Computed values

Formula & Space group & Case & Theory & Remark & Result \\
\hline
ZnSc2ZrN4 & I-4 & - & DFT (PBEsol) & - & static dielectric constant 13.1 \\
W$_{3}$SnSe$_{4}$Te$_{4}$ & #25 & - & rev-vdW-DF2 & - & density of states within about 0.4 eV of the Fermi level 0.291 states/eV per atom \\
Ti$_{2}$SiC & #160 & - & hybrid DFT (HSE06) & - & density of states within about 0.2 eV of the Fermi level 0.331 states/eV per atom; mean Fermi velocity 6.054 10⁵ m/s; shear modulus (Hill average) 133.0 GPa; Young's modulus (Hill average) 319.5 GPa; elastic constant C11 337.0 GPa; elastic constant C12 83.76 GPa \\
La$_{2}$AgAl$_{7}$ & #99 & - & r2SCAN+rVV10 & - & formation energy -0.43 eV/atom \\
MgZn$_{3}$O$_{4}$ & #65 & -0.8% uniaxial strain along [100] & DFT (PBEsol) & without LO-TO splitting & highest zone-center phonon frequency 522 cm-1 \\
Cs$_{2}$AgBr & #160 & on the lattice of Cs2AgCl & revTPSS & - & computed smallest direct gap 1.979 eV \\
TiVN & #123 & - & PET-OMat-S (machine-learned potential) & - & formation energy -1.09 eV/atom \\
CsRb2RhF6 & R-3 & - & HSE12 & - & computed band gap 5.49 eV \\
Rb2MgThSe4 & P2/m & - & DFT (PBEsol) & - & volume 29.8 Å³/atom \\
W$_{2}$Mo$_{2}$S$_{7}$Se & #156 & +1.5% biaxial strain in the (0001) plane & r2SCAN+D3(BJ) & - & lowest optical phonon at the zone centre (negative if imaginary) 17.66 cm⁻¹ \\
In$_{3}$GaAlN$_{5}$ & #160 & -1.5% biaxial strain in the (10-10) plane & DFT (PBEsol) & - & energy relative to the unstrained cell 5.458 meV/atom; mean in-plane stress, positive in tension -4.323 GPa \\
Zn$_{2}$GeSeS$_{3}$ & #8 & - & DFT (r2SCAN) & - & formation energy -0.71 eV/atom \\
SrCuSn$_{2}$Si & #107 & - & PET-OMat-S (machine-learned potential) & - & bulk modulus 56 GPa \\
LaSrPdAg & #38 & - & DFT (PBEsol) & - & phonon-limited resistivity at 300 K 29.9 μΩ cm \\
HfGeO$_{4}$ & #65 & +1% biaxial strain in the (001) plane & DFT (PBEsol) & - & computed smallest direct gap 1.576 eV \\
Sc$_{2}$Ni$_{2}$Si & #71 & - & DFT (PBEsol) & - & longitudinal speed of sound in a polycrystal 6.129 km/s; transverse speed of sound in a polycrystal 3.025 km/s; elastic Debye temperature 410.0 K \\